Calculated properties

compound & space group & case & theory & remark & result \\
\hline
Cl in place of one Ti atom 1.3 Å below the Al-terminated Al3Ti(110) surface & - & Cl relaxes off the site & RPBE on rescaled rev-vdW-DF2 geometries & the same calculation in rev-vdW-DF2 missed its lab check on pure metals; metastable, as the impurity lies lower away from the site & formation energy of substitutional Cl on the Ti site relative to HCl(g) − 1/2 H$_2$(g) and Ti(s) 1.95 eV; segregation energy relative to the equivalent site 4.0 Å below the surface (negative if this site is favored) -1.54 eV \\
SiH2(NHtBu)2 adsorbed on Mo(110), with half a layer of O in threefold hollows (2×1) & - & molecularly adsorbed at 0.55 per nm² & vdW-DF2 & at best metastable, as a reacted form is lower in r2SCAN+rVV10 & shortest bond length between an H atom of the adsorbate and an Mo atom of the surface 2.02 angstrom \\
(100) surface of HfF$_4$ & - & top Hf atom (originally bonded to 6 F) carrying 4 C2H5 (the surface has 4 F fewer), periodic surface cell, 1.52 nm² in area & r2SCAN+rVV10 & - & atomic charge of Hf from Bader analysis 2.35 e; summed ligand Bader charge -2.07 e; outward shift of the Hf atom 1.61 angstrom; shortest bond length between the Hf atom and the surface 2.20 angstrom; number of unbroken bonds between the Hf atom and the surface 2 \\
IrAl & Pm-3m & free-standing 1.06 nm thick (110) film, 5 atomic layers, with 7.9 O atoms/nm² adsorbed in an ordered layer on the top face, 300 K, current along [1-10] & PBEsol + non-self-consistent spin-orbit coupling on rescaled r2SCAN geometries & not checked against measurements & Sharvin conductance per unit width 3.82 G₀/nm; ballistic conductance per unit area 0.280 ×10¹⁵ S/m²; per-area ballistic conductance ratio (G/A)/(G/A)_bulk 0.913; σ/σ$_{bulk}$ in the constant relaxation time approximation with τ = τ$_{bulk}$ 0.678; ballistic conductance relative to the clean film along the same crystal direction 0.735 \\
O2 on S's site in free-standing monolayer GaS & - & - & rev-vdW-DF2 & an unsure charge correction; such values missed their lab check & ε(2-/-) − E$_v$ 3.38 eV; E$_c$ − ε(2-/-) -0.95 eV; charge-state transition energy E(-1/-2) on the absolute vacuum scale -3.06 eV \\
reaction CH$_3$C* + O* → CH$_2$C* + OH* on the Ru(10$\bar{1}$5) surface & - & - & rev-vdW-DF2 & not checked against measurements & reaction energy at infinite separation of the adsorbed species -0.06 eV \\
bilayer of α-In2Se3-type Ga2S3 (fourfold side down) midway between AbBcA BaAcB and AbBcA CbBaC stacking & - & site order: bottom to top, uppercase = anion & optB86b-vdW & not checked against measurements; sensitive to the choice of valence shells & energy relative to AbBcA BaAcB stacking 15.77 meV per unit cell; vertical separation between the closest atomic planes of neighboring layers 3.214 angstrom \\
cubic zirconium trialuminide (Al$_3$Zr) & No. 221 & randomly distributed Al vacancies, 5.8 defects per 100 lattice sites, i.e. 8% of the Al sublattice, static lattice, directionally averaged & PBEsol + Kubo-Greenwood & not checked against measurements & residual electrical resistivity 35.3 uOhm cm; residual resistivity per unit defect concentration 6.1 μΩ cm per % of sites \\
W adatom on free-standing h-BN monolayer with one 90°-rotated bond (Stone-Wales defect) & - & at the highest point of the minimum-energy path through the sheet & r2SCAN+rVV10 & the atom heals the defect & deformation energy of the sheet 0.52 eV \\
tetragonal Hf$_2$Pd$_2$In & No. 127 & r²SCAN geometry & r2SCAN+SOC & - & ⟨v$_F$⟩ 5.15 ×10⁵ m/s \\
gaseous RuF & - & - & ωB97M(2)//PBE0-D3(BJ) & spin-orbit coupling is treated only roughly & energy of the sextet relative to the quartet 25.6 kJ/mol; broken-symmetry doublet–quartet energy difference, E(BS doublet) − E(quartet) 59.9 kJ/mol \\
aqueous [Ga(OH)4]⁻ & - & tetrahedral, singlet & B3LYP-D4/C-PCM with no outer waters & - & length of the O–H bond to the most positive H atom 0.968 angstrom; ZPE 133.1 kJ/mol; harmonic frequency ω of the symmetric stretching vibration of the bonds around Ga 567 cm-1; CN(Ga) 4 \\
clean m-HfO$_2$(001) & - & C atom (in C2H3O; bonded to O and C, and to O of the surface) of reacted acetic acid (split into C2H3O (on Hf and O) and OH (on Hf)), adsorbate coverage of 0.95 per nm² & r2SCAN ΔSCF on r2SCAN+rVV10 geometries & its lab check passed, but had no case like this; the surface is metastable, as it has a lower form; other products may be lower; less sure, as electrons probably drifted into a level that the hole pulls down & C 1s core-electron binding energy (CEBE) from the adsorbate-free substrate's vacuum level on a scale anchored to one measured line 294.95 eV \\
gas-phase reaction GeMe3(NEt2) → GeMe2(NEt2) + Me & - & - & a collision-limit estimate on r2SCAN-D4//PBE0-D3(BJ) & not checked against measurements & log₁₀ of the upper-bound high-pressure-limit rate coefficient in s⁻¹ at 200 °C -13.4; log₁₀ of the upper-bound high-pressure-limit rate coefficient in s⁻¹ at 300 °C -7.9; log₁₀ of the upper-bound high-pressure-limit rate coefficient in s⁻¹ at 400 °C -4.0 \\
amorphous In-Ga-Zn oxide (In:Ga:Zn = 2:3:1) & - & O atom (bonded to 1 In and 2 Ga; 3.67 Å from the defect) at an O vacancy (charge 0; the missing O was bonded to 1 In, 1 Ga and 1 Zn; nearest metals Ga at 1.4 Å, Zn at 2.0 Å, In at 2.0 Å, In at 3.3 Å and Zn at 3.4 Å) & DFT-r2SCAN & not checked against measurements; a learned potential made the glass; with the core hole its sign may differ & initial-state O 1s binding energy relative to the average for oxygen in the defect-free film -0.35 eV; initial-state O 1s core-level binding energy shift relative to the same atom in the defect-free structure -0.39 eV \\
diamond cubic Si & Fd-3m & Pt on Si's site next to interstitial H, charge 0, spin 1/2, about Cs symmetry, nucleus: Si with 4 Si at 2.36 to 2.38 Å, 3.89 Å from the atom with the most spin, mean of 2 alike & r2SCAN on HSE06 geometries & the isotropic part lacks core polarization & ²⁹Si Fermi contact term -17.1 MHz; axial component b of the ²⁹Si hyperfine tensor (A∥ = a + 2b) -2.93 MHz \\
hexagonal Al$_3$Y & No. 194 & 0.2 at% Y above stoichiometry & r2SCAN + transition-state theory with r2SCAN vibrations & this method missed its lab check on diffusion in compounds; a lower path may exist & in-plane (basal) diffusion activation energy Q at 300 °C for net transport of entire formula units (not tracer diffusion) 3.00 eV; log10 of the mass-transport (not tracer) diffusion coefficient of whole formula units in cm²/s at 100 °C in the basal plane -41.7; log10 of the mass-transport (not tracer) diffusion coefficient of whole formula units in cm²/s at 300 °C in the basal plane -27.5; log10 of the mass-transport (not tracer) diffusion coefficient of whole formula units in cm²/s at 400 °C in the basal plane -23.6; basal-plane Arrhenius prefactor of the formula-unit diffusivity for net mass transport, non-tracer 0.07 cm²/s; diffusional activation volume, net transport of stoichiometric formula units rather than tracer, in-plane (basal) 0.93 atomic volumes \\
an isolated pair of neutral F and W atoms & - & lowest electronic state found, head-on collision, by centre-of-mass energy & scalar-relativistic LDA & not checked against measurements & turning-point distance for a collision energy of 300 eV 0.691 angstrom; turning-point distance for a collision energy of 1000 eV 0.4939 angstrom; turning-point distance for a collision energy of 3000 eV 0.3378 angstrom \\
AlH2F adsorbed on Rh(111) & - & - & RPBE//rev-vdW-DF2 & the same calculation in rev-vdW-DF2 missed its lab check on binding energies; a bond is so stretched that an adsorbate may be little more than its pieces & Gibbs adsorption energy within the harmonic approximation at 200 °C and 10 Pa -1.74 eV; Gibbs adsorption energy within the harmonic approximation at 300 °C and 10 Pa -1.50 eV; Gibbs adsorption energy within the harmonic approximation at 400 °C and 10 Pa -1.26 eV \\
the gas-phase dissociative electron attachment e⁻ + Co(tBu-dad) → Co + tBu-dad⁻ & - & tBu-dad: 1,4-di-tert-butyl-1,4-diazabutadiene & PBE0-D3(BJ)//ωB97X-D3(BJ) & not checked against measurements; a ground state's spin is unsure & 0 K thermochemical threshold energy 1.81 eV \\
amorphous multicomponent oxide with In, Ga and Zn cations in a mole ratio of 1:1:4 & - & O atom (bonded to 1 In and 3 Zn; 3.92 Å from the defect) at an O vacancy holding two H (charge +2; as one H on metal and a hydroxyl; the missing O was bonded to 1 Ga and 2 Zn; nearest metals Ga at 1.8 Å, Zn at 1.9 Å, Zn at 2.9 Å, Ga at 3.3 Å and Zn at 3.4 Å) & HSE06 on r2SCAN geometries & such values missed their lab check; a learned potential made the glass & oxygen-17 quadrupolar coupling C_Q -3.11 MHz \\
methylated a-SiO$_2$ (SiOCH model) with 2.8 Si-CH$_3$ and 1.4 OH per nm² & - & reaction O-H* + BuCCH → O-(BuCCH·H)* (BuCCH = 1-hexyne), 1.45 nm² of surface per supercell & optB88-vdW//r2SCAN+rVV10 & r2SCAN+rVV10 missed its lab check on barriers; one patch of a glass that a learned potential made; the slab may have a lower form & E$_a$ from the adsorbed state 1.93 eV; ΔE‡ relative to the separated reactants 0.95 eV \\
monoclinic HfO$_2$ (P21/c) alloyed with Al and Nb at 12.5% and 12.5% of the metal sites, respectively & - & fully relaxed, single Hf$_{24}$Al$_4$Nb$_4$O$_{64}$ SQS & DFT (LDA) & not checked against measurements & shortest pseudocubic lattice parameter 4.990 angstrom; intermediate pseudocubic lattice constant 5.041 angstrom; longest pseudocubic lattice parameter 5.210 angstrom \\
amorphous GaZnO_x (Ga/Zn = 2/1) & - & Ga atom (bonded to 4 O; 2.37 Å from the defect) at an O vacancy holding one H (charge +1; as H on metal; the missing O was bonded to 2 Ga and 2 Zn; nearest metals Ga at 1.8 Å, Zn at 2.1 Å, Ga at 2.4 Å, Zn at 2.6 Å and Ga at 3.4 Å) & HSE06 on r2SCAN geometries & such values missed their lab check; a learned potential made the glass; the sign means little, as η is near 1 & ⁷¹Ga quadrupole coupling C_Q (eQV_zz/h) -24.6 MHz \\
clean W(110) surface & - & MoOF4 adsorbed on a full inhibitor layer of aniline (bound by aniline → C6H6N* + ½ H2; 2.0 per nm²), less one molecule per cell,, 1.48 nm² of surface per supercell & rev-vdW-DF2//r2SCAN+rVV10 & not checked against measurements & adsorption energy for molecular (undissociated) adsorption, negative if favorable -4.12 eV \\
amorphous multicomponent oxide with In, Ga and Zn cations in a mole ratio of 1:3:6 & - & O atom (neighbours Zn at 1.87 Å (which has 4 O), Zn at 1.90 Å (3 O), Zn at 1.91 Å (4 O); 2.73 Å from the defect) at an O vacancy (charge +1; the missing O was bonded to 4 Zn; nearest metals Zn at 1.9 Å, Zn at 2.0 Å, Zn at 2.8 Å, Zn at 2.9 Å and Zn at 3.2 Å) & HSE06 on r2SCAN geometries & not checked against measurements; a learned potential made the glass; this form is never the stable one in HSE06 & ¹⁷O a$_{iso}$ -52.5 MHz; ¹⁷O hyperfine tensor eigenvalue closest to zero -39.1 MHz; principal ¹⁷O hyperfine coupling constant of intermediate magnitude -39.6 MHz; principal ¹⁷O hyperfine coupling constant of largest magnitude -78.8 MHz \\
polar dissociation of an isolated TeCl(SH) molecule to Te(SH)⁺ and Cl⁻ by electron impact & - & - & PBE0-D3(BJ)//ωB97X-D3(BJ) & not checked against measurements; a ground state's spin is unsure & 0 K thermochemical threshold energy 7.59 eV \\
monoclinic zirconium(IV) oxide & - & Fe$_{\mathrm{i}}$ & r2SCAN with HSE06 band edges & a lower state may be missing; less sure for a partly filled d or f shell; an unsure finite-size correction; the host's gap may be too narrow & ε(3+/4+) − E$_v$ 0.65 eV; E$_c$ − ε(3+/4+) 4.56 eV \\
lanthanum-doped wurtzite AlN (33.3% of cation sites) & - & biaxially strained (-2%) (0001) film, single Al$_{32}$La$_{16}$N$_{48}$ SQS, coherent polarization reversal through the layered hexagonal phase & r2SCAN+rVV10 & - & volume per cation at the transition state 28.76 Å³; transition-state c/a ratio 1.831; calculated E$_g$ (at the transition state) 1.55 eV \\
the gas-phase reaction Ti(C5Me5)Et3 → Ti(C5Me5)HEt2 + C2H4 & - & - & PBE0-D3(BJ) & not checked against measurements & single-step enthalpy barrier at 298 K 145.2 kJ/mol; Δ‡S (one step, 298 K, 1 bar) -6 J/(mol K) \\
Mo(NH$_2$)(HF)F$_2$* dissociation to Mo(NH$_2$)F$_2$* + HF* on β-Mo$_2$N(001) (Mo/N termination) & - & - & harmonic transition-state theory on r2SCAN+rVV10//rev-vdW-DF2 & the same calculation in rev-vdW-DF2 missed its lab check on barriers & log10 k$_{fwd}$ (s⁻¹) at 200 °C 9.9; log10 k$_{fwd}$ (s⁻¹) at 300 °C 10.4; log10 k$_{fwd}$ (s⁻¹) at 400 °C 10.7; log10 of the reverse rate coefficient in s⁻¹ per surface site at 300 °C, for unit coverages of the reacting species 8.8 \\
aqueous conversion of [Au(C3H3O4)(OH)(H2O)2]⁺ (square planar, singlet, ligand bound by 1 carboxyl O, protonated at carboxyl O) to [Au(C3H3O4)(OH)(H2O)]⁺ (square planar, singlet, ligand bound by 2 carboxyl O, protonated at carboxyl O) & - & balanced by liquid water; ligand, in any protonation state: malonate & PBE0-D3(BJ)/SMD//B3LYP-D4 with no outer waters & not checked against measurements & standard Gibbs energy change (ΔG°, 25 °C) 4.3 kJ/mol \\